Sr$_2$BiSbO$_2$S$_3$ (Cm) | GGA-PBEsol | ΔH$_{mix}$ relative to Sr$_2$Sb$_2$O$_2$S$_3$ (C2/m) and Sr$_2$Bi$_2$O$_2$S$_3$ (C2/m) -0.130 meV per atom